{"compound": "reaction Si2H6* → 2 SiH3* on Si-terminated tetragonal MoSi2(112) precovered with 4.0 N(CH3)2 per nm²", "system": "simulation cell of 1.24 nm² in the surface plane", "method": "harmonic transition-state theory on RPBE//rev-vdW-DF2", "remark": "the barrier may be too high, as the path starts above the reactants' lowest state", "base-10 logarithm of the reaction probability per incident gas molecule at 300 °C, if not blocked by the layer": -28.9}
{"compound": "SiH3N(CH3)2* → SiH2N(CH3)2* + H* on the Si-terminated CoSi2(111) surface with 1.3 iPr-amd/nm² preadsorbed", "system": "1.49 nm² cell, iPr-amd: N,N'-diisopropylacetamidinate", "method": "harmonic transition-state theory on rev-vdW-DF2", "remark": "this method missed its lab check on clean surfaces' barriers; any barrier to entering the layer is left out; may be too fast, as any rise to the separated fragments isn't counted", "base-10 logarithm of the reaction probability per incident gas molecule at 300 °C, if not blocked by the layer": -7.8}
{"compound": "reaction Cu(hfac)(cod)* → Cu(cyclo[CH2CH2CHCHCH2CHCHCH])(hfac)* + H* on Al-terminated θ-CuAl2(001) precovered with 1.6 hfac per nm²", "system": "1.83 nm² cell, cod: 1,5-cyclooctadiene, hfac: hexafluoroacetylacetonate", "method": "harmonic transition-state theory on RPBE//rev-vdW-DF2", "remark": "the barrier may be far too high, as the path may not begin at the reactant's lowest pose; the surface itself rearranges; the layer rearranges into a higher form than its reference, and a lower one may exist; the barrier may be too low, as DFT didn't follow the whole path; may be too fast, as any rise to the separated fragments isn't counted", "base-10 logarithm of the reaction probability per incident gas molecule at 300 °C, if not blocked by the layer": -23.6}
{"compound": "IrCl(CO)3* → Ir(CO)3* + Cl* on Si-terminated IrSi(011) (b < a < c) with 19.1 Ir nm⁻² preadsorbed", "system": "simulation cell of 1.57 nm² in the surface plane", "method": "harmonic transition-state theory on r2SCAN+rVV10//rev-vdW-DF2", "remark": "the same calculation in rev-vdW-DF2 missed its lab check on clean surfaces' barriers; may be too fast, as any rise to the separated fragments isn't counted", "reactive sticking coefficient at 300 °C (log10)": 0.0}